First-principles data

Compound & Symmetry & System & Functional & Remark & Result \\
\hline
amorphous mixed oxide of indium, gallium and zinc in the atomic proportions 3:2:1 & - & Ga atom (neighbours O at 1.84, 1.85, 1.85 and 1.86 Å; nearest metal Ga at 2.98 Å), pristine, quenched model 4 & HSE06 ΔSCF on r2SCAN geometries & not checked against measurements; a learned potential made the glass & Ga 2p binding energy relative to the average for gallium in the defect-free film -0.20 eV \\
Pb2ZrTiO6 & R3m & Ag_i & r2SCAN with HSE06 band edges & a lower state may be missing; less sure for a partly filled d or f shell; the host's gap is unsure & (1+/1-) CTL above the VBM 3.36 eV; (1+/1-) CTL below the CBM 0.52 eV \\
Si27C18O45H54 model of porous organosilicate glass (SiCOH) with two methyls for every three silicon atoms & - & reaction Si-O + H2S → Si-SH + H-O of one molecule with one Si-O bond, for a single site chosen for its low-energy product, bond length 1.63 Å, the Si under attack bound to 3 O and 1 C and the departing O to 2 Si at 151° to that bond & rev-vdW-DF2 on r2SCAN+rVV10 geometries & not checked against measurements; the glass is a bond-switching model & ΔE(free molecule + empty glass → pre-reaction complex) -0.40 eV \\
ordered Hf0.5Zr0.5O2 & Pc & C_O–Ti_Hf, polar orthorhombic phase, Hf and Zr in alternate (001) planes, charge -1, spin 1/2, on the O site with 2 Hf and 1 Zr at a mean 2.11 Å, about C1 symmetry, nucleus: O with 1 Hf at 2.07 Å, 2 Zr at 2.08 to 2.19 Å and 1 Ti at 2.42 Å, 2.79 Å from the atom with the most spin & r2SCAN on HSE06 geometries & this charge is never the stable one; in a test radical the isotropic part was over 25% off the all-electron value & ¹⁷O isotropic hyperfine coupling constant -21.8 MHz; ¹⁷O anisotropic HFCC A_aniso (A∥ = A_iso + 2A_aniso) -4.83 MHz \\
sublimation 1/3 Cu3(C5BrF6N2)3(s) → CuBrC5F6N2(g) (C5BrF6N2 has SMILES FC(F)(F)c1n[n-]c(C(F)(F)F)c1Br) & - & crystalline molecular solid, P21/c, 8 formula units per primitive unit cell, crystallographic disorder removed in the model & r2SCAN-D4//rev-vdW-DF2 & the same calculation in rev-vdW-DF2 missed its lab check on differences between like compounds & sublimation energy at 0 K without ZPE 320.5 kJ/mol; Δ_subH at 298 K (approximated by static Δ_subE − 2RT) 315.6 kJ/mol \\
alpha-Al2O3 & - & C_O–Ca_Al, charge -1, spin 1, about C1 symmetry, nucleus: Al with 5 O at 1.85 to 1.98 Å and 1 C at 2.08 Å, 2.08 Å from the atom with the most spin & r2SCAN on HSE06 geometries & the isotropic part lacks core polarization & isotropic component of the aluminum-27 hyperfine interaction 33.6 MHz; ²⁷Al anisotropic hyperfine constant b (A∥ = a + 2b) 5.80 MHz \\
Ni_i in amorphous LaAlO3 & - & charge +1, Fermi level at the gap centre, ⟨lowest-energy site⟩ averaged over the simulation cells & DD-PBE0 on r2SCAN geometries & not checked against measurements; a learned potential made the glass & solution energy relative to a free Ni atom -2.98 eV \\
h-BN & - & Cu_i & r2SCAN+rVV10 with HSE06 band edges & a lower state may be missing; less sure for a partly filled d or f shell; the host's gap may be too narrow & (1+/0) CTL above the VBM 4.13 eV; (1+/0) CTL below the CBM 1.38 eV; (0/1-) CTL above the VBM 4.51 eV; (0/1-) CTL below the CBM 1.00 eV \\
amorphous Si3N4 with 4.3 F and 4.3 NH per nm² & - & Br atom (no bond to the surface; accepting 2 H bonds from N) of reacted HBr (split into Br (with no bond to the surface) and H (on N)), coverage 0.86 per nm² & PBEsol ΔSCF on r2SCAN+rVV10 geometries & not checked against measurements; one small patch, and a learned potential made the glass; the surface is metastable, as it has a lower form; other products may be lower & Br 3d5/2 BE shift (reference: Br attached to H in HBr vapor) -5.25 eV \\
Ga-Zn-O in the amorphous phase (Ga:Zn at. ratio 1:2) & - & Zn atom (bonded to 4 O at 1.95 to 2.05 Å), pristine, quenched model 4 & LAK on r2SCAN geometries & such values missed their lab check; a learned potential made the glass & ⁶⁷Zn C_Q 25.4 MHz \\
amorphous mixed oxide of indium, gallium and zinc in the atomic proportions 2:3:1 & - & In atom (neighbours O at 2.18, 2.21, 2.23, 2.29 and 2.43 Å; H at 1.72 Å; nearest metal Ga at 3.04 Å; 1.72 Å from the defect) at interstitial H (charge -1; as H on metal; nearest metals In at 1.7 Å, In at 3.0 Å, Ga at 3.1 Å, Ga at 3.3 Å and Ga at 3.6 Å) & LAK ΔSCF on r2SCAN geometries & not checked against measurements; a learned potential made the glass; usually not the lowest form at this charge; without the cell's charged background, about 0.2 eV higher per unit of positive charge & In 3d binding energy relative to the average for indium in the defect-free film -0.20 eV \\
In-Zn-O in the amorphous phase (In:Zn at. ratio 2:1) & - & In atom (bonded to 5 O at 2.08 to 2.28 Å), pristine, quenched model 3 & LAK on r2SCAN geometries & such values missed their lab check, which had only other elements; a learned potential made the glass & nuclear quadrupole interaction constant C_Q(¹¹⁵In) 307 MHz \\
gaseous silicon tetraiodide (SiI4) & - & I atom (bonded to Si; one of 4 alike), single molecule in vacuum & all-electron r2SCAN ΔSCF on r2SCAN+rVV10 geometries & - & I 3d5/2 BE shift (reference: I attached to H in HI vapor) -0.94 eV \\
MoO2Cl2 on the clean W-terminated WC(0001) surface & - & molecular adsorbate, areal density 1.14 nm⁻² & r2SCAN+rVV10 & partly dissociated, with a bond stretched by over 18%; at best metastable, as a reacted form is lower in r2SCAN+rVV10 & Q_Bader(adsorbate), net -1.72 e; ΔWF on adsorption -0.29 eV \\
Sb2Te3 & - & recoiling Te atom, tetradymite structure, bonded to 3 Sb, 140-atom cell at 0 K, at r2SCAN+rVV10's lattice, kicked along [-1 0.34 0.66 -0.45], 100° from pointing at a bonded neighbour, on a line that passes 1.7 Å from the Te atom 3.5 Å ahead & r2SCAN molecular dynamics & - & greatest distance of the primary recoil atom from its original site for an initial kinetic energy of 17.2 eV 3.88 angstrom; greatest distance of the primary recoil atom from its original site for an initial kinetic energy of 20.6 eV 3.90 angstrom; greatest distance of the primary recoil atom from its original site for an initial kinetic energy of 22.6 eV 4.54 angstrom; greatest distance of the primary recoil atom from its original site for an initial kinetic energy of 24.8 eV 5.79 angstrom \\
Al(iPr-amd)I2 adsorbed on Al/Cu-terminated θ-CuAl2(101) & - & iPr-amd: N,N'-diisopropylacetamidinate & optB88-vdW//rev-vdW-DF2 & the same calculation in rev-vdW-DF2 missed its lab check on binding energies; some starts fell apart, so it may be short-lived & ΔG_ads (harmonic approximation, 200 °C, 10 Pa) 0.16 eV; ΔG_ads (harmonic approximation, 300 °C, 10 Pa) 0.49 eV; ΔG_ads (harmonic approximation, 400 °C, 10 Pa) 0.81 eV \\
reaction AlH3(N(CH3)3)* → AlH3* + N(CH3)3* on Al/Ni-terminated NiAl(110) precovered with 1.2 iPr-amd per nm² & - & 1.64 nm² cell, iPr-amd: N,N'-diisopropylacetamidinate & rev-vdW-DF2 & this method missed its lab check on clean surfaces' barriers; only an estimate, as no saddle converged; the clean surface's cell may differ in width; the clean surface's value is doubtful & transition-state energy relative to that on the clean surface, both referenced to the gas phase 0.30 eV \\
amorphous mixed oxide of indium, gallium and zinc in the atomic proportions 1:2:1 & - & O atom (bonded to 2 Ga and 1 Zn; 3.33 Å from the defect) at interstitial H (charge +1; as a hydroxyl; nearest metals Ga at 2.5 Å, Ga at 2.5 Å, Zn at 2.9 Å, In at 3.0 Å and In at 4.0 Å) & r²SCAN & such values missed their lab check; a learned potential made the glass; includes a lasting rearrangement of the glass; the sign means little, as η is near 1 & ¹⁷O C_Q -4.89 MHz; electric field gradient asymmetry parameter 0.99 \\
amorphous mixed oxide of indium, gallium and zinc in the atomic proportions 5:1:6 & - & O atom (bonded to 2 In and 2 Zn; 2.75 Å from the defect) at an O vacancy (charge 0; the missing O was bonded to 1 In and 3 Zn; nearest metals In at 1.8 Å, Zn at 1.9 Å, Zn at 2.1 Å, Zn at 2.7 Å and Zn at 3.7 Å) & LAK on r2SCAN geometries & such values missed their lab check; a learned potential made the glass & ¹⁷O C_Q -1.83 MHz \\
2H-AlN & - & Be_Al–Ge_Al, charge +1, spin 1/2, about C1 symmetry, nucleus: Al with 4 N at 1.86 to 1.90 Å, 1.88 Å from the atom with the most spin & HSE & - & e²qQ/h of ²⁷Al -4.00 MHz; asymmetry parameter η 0.47; N↑ − N↓ in the atom's Voronoi cell -0.001 electrons; PAW-sphere s spin population of the atom -0.003 electrons; net p-electron spin within the atom's projector augmented-wave sphere -0.005 electrons; integrated d spin density inside the atomic PAW sphere 0.004 electrons \\
amorphous mixed oxide of indium, gallium and zinc in the atomic proportions 2:1:2 & - & Zn atom (bonded to 4 O; 3.93 Å from the defect) at an O vacancy holding one H (charge -1; as H on metal; the missing O was bonded to 2 In and 2 Zn; nearest metals In at 2.0 Å, Zn at 2.0 Å, In at 2.1 Å, Zn at 2.3 Å and Ga at 3.4 Å) & r²SCAN & such values missed their lab check; a learned potential made the glass; it may ionize in a larger cell; metals trap two of the electrons, and in HSE06 such forms are almost never as stable as charge +1 & ⁶⁷Zn C_Q -16.0 MHz; electric field gradient asymmetry parameter 0.66 \\
bare Al(111) surface & - & ordered monolayer of the thiol C4H10S (R-SH → RS* + ½ H2, R = butyl), grafting density 3.63 molecules/nm², 1 per simulation cell & rev-vdW-DF2 & - & gauche defect count of the molecular tails 0 per cell; average number of bonds between adsorbate and surface, N_b 2 per molecule; average adsorbate–substrate bond length d(S–Al) 2.45 angstrom \\
the reaction MoOCl4* → MoCl4* + O* on Mo(321) precovered with 5.4 Al per nm² & - & 1.11 nm² cell & harmonic transition-state theory on optB88-vdW//rev-vdW-DF2 & the same calculation in rev-vdW-DF2 missed its lab check on clean surfaces' barriers; may be too fast, as any rise to the separated fragments isn't counted & log10 of the probability of reaction per surface impingement from the gas at 300 °C 0.0 \\
GaN(10-10) (one OH per top Ga, one H per top N) after HCl adsorption of 2.0 nm⁻² & - & 0.99 nm² slab cell & r2SCAN+rVV10 & - & q_H from Bader charge analysis, averaged over added H with 1 O in the first coordination shell 0.61 e; d(H-O), mean for added H bonded to 1 O 0.976 angstrom \\
Ta(CH3)3Cl2* ⟶ Ta(CH3)3Cl* + Cl* on a 7.2 nm⁻² Cl-precovered, Al-terminated Al3Ta(110) surface & - & slab cell with a surface area of 1.4 nm² & RPBE//rev-vdW-DF2 & the surface itself rearranges; the layer rearranges into a lower form than its reference; the layer has a lower arrangement that the search missed; the barrier may be far too high, as the path may not begin at the reactant's lowest pose; counts from the reactant's rearranged layer; may include a further rebuilding of the surface; only an estimate, as no saddle converged; the reactant is unbound in this method, so this means little & intrinsic activation energy of the surface step, from the adsorbed reactant 1.43 eV \\
low-cristobalite SiO2(101) (single-silanol coverage: 4.9 nm⁻²) & - & band of the Si-O stretch of O bonded to Mo and Si (mixed with the Mo-O stretch of O bonded to Mo and Si; one mode per cell) at the reacting site after the step O-MoCl4* + H2O → O-MoCl3(OH)* + HCl (earlier: MoCl5 binds at O-H and loses Cl as HCl), 1.6 nm² per periodic cell & GGA-PBEsol & not checked against measurements; the product may have lower forms & integrated IR absorption intensity per cell, polarised along the surface normal 340 km/mol \\
Pt & Fm-3m & isolated 1.13 nm thick (111) slab, 5-atomic-layer slab, ordered N adsorption on the top side at a coverage of 7.5 × 10¹⁴ atoms/cm² & GGA-PBEsol & not checked against measurements; the adsorbed layer is unstable against desorbing as molecules & adsorption energy per N atom relative to ½ N2 (negative = bound, no ZPE) 0.50 eV \\
the reaction HCl* + O* → OH* + Cl* on Al/Ru-terminated RuAl(110) & - & - & RPBE//rev-vdW-DF2 & not checked against measurements & ΔE of reaction with adsorbates at infinite separation -0.94 eV \\
monoanion [Sb(C2H4NO2)(OH)5]⁻ in water solution & - & octahedral, singlet, ligand bound by 1 amine N; ligand, in any protonation state: glycinate & B3LYP-D4/C-PCM with no outer waters & - & Sb–N coordination bond length for the ligand's amine group 2.243 angstrom; length of the shortest Sb–OH bond 1.986 angstrom; maximum Sb–O bond length to a hydroxide ligand 2.017 angstrom \\
silicon-rich amorphous SiN:H network in which H makes up 13% of the atoms (Si52N56H16 cell) & - & reaction Si-N + HBr → Si-Br + H-N of one molecule with one Si-N bond, at one 1.82 Å bond picked as typical, with the attacked Si bonded to 3 N and 1 Si, and the leaving N to 3 Si at angles of 104° and 113° to the bond, before the molecule comes & r2SCAN+rVV10 & the glass is a bond-switching model & q_Bader(attacked Si) 1.92 e; Bader charge q(N) of the leaving atom -2.28 e \\
gaseous MnCp(C2Me2)(CO) & - & name: (2-butyne)(carbonyl)(cyclopentadienyl)manganese & binary-encounter-Bethe (BEB) theory on Hartree-Fock orbitals with an ωB97M-V threshold & not checked against measurements; a ground state's spin is unsure & total electron ionization cross section at 8 eV 0.374 Å²; total electron ionization cross section at 10 eV 1.08 Å²; total electron ionization cross section at 12 eV 2.35 Å²; total electron ionization cross section at 15 eV 4.30 Å²; total electron ionization cross section at 20 eV 9.10 Å²; total electron ionization cross section at 30 eV 16.9 Å² \\
short-circuited Mo(110)/wurtzite Al0.67Sc0.33N(0001)/Mo(110) capacitor & - & 8 cation planes thick, ordered alloy with zigzag chains of the rarer cation, bcc Mo strained to fit the film, abrupt single-domain model, polarized from bottom to top, with one N vacancy in the layer of cation plane 6 from the bottom, one per 83 Å², neutral cell, planes counted from the interface that the polarization points away from & r2SCAN+rVV10 & not checked against measurements & cation–anion polar displacement along the film normal in cation plane 1 0.52 angstrom; cation–anion polar displacement along the film normal in cation plane 2 0.48 angstrom; cation–anion polar displacement along the film normal in cation plane 3 0.49 angstrom; cation–anion polar displacement along the film normal in cation plane 4 0.49 angstrom; cation–anion polar displacement along the film normal in cation plane 5 0.49 angstrom; cation–anion polar displacement along the film normal in cation plane 6 0.53 angstrom \\